Q: What does r2SCAN+rVV10 give for the Fe₃Al₈(201̄) surface (C2/c, no. 15)?
A: The electron work function is 4.4 eV.

Task: estimate the r2SCAN result for the (010) surface of CuCoS4 (P21/c).
Answer: electron work function 5.2 eV

Q: What does r2SCAN give for the CaPrSi₃(001) surface (Cmcm, no. 63)?
A: The electron work function is 3.3 eV.

Task: estimate the r2SCAN result for the (210) surface of NbCuGe (Pnma).
Answer: electron work function 4.6 eV